Simulation summary

| compound | space group | method | remark | separation of the closest pair of atoms [angstrom] |
|---|---|---|---|---|
| monoclinic ordered Mg₀.₅Cd₀.₅Se | Cm | hybrid DFT (HSE06) | - | 2.576 |
| monoclinic K₂TeBr₄I₂ | C2/m | hybrid DFT (HSE06) | - | 2.712 |
| monoclinic TiTa₂W₄ | C2/m | DFT (r2SCAN) | - | 2.738 |
| monoclinic La₆Co₂N | C2/m | DFT (PBEsol) | - | 2.417 |
| monoclinic MnRh₃Pt | P2₁/m | DFT (PBEsol) | not the ground state | 2.579 |
| monoclinic Pd₅Al₂ | C2/c | DFT (r2SCAN) | - | 2.526 |
| monoclinic Co₈Pt₃ | C2/m | DFT (r2SCAN) | - | 2.515 |
| monoclinic silicon carbide | Cm | DFT (PBEsol) | - | 1.621 |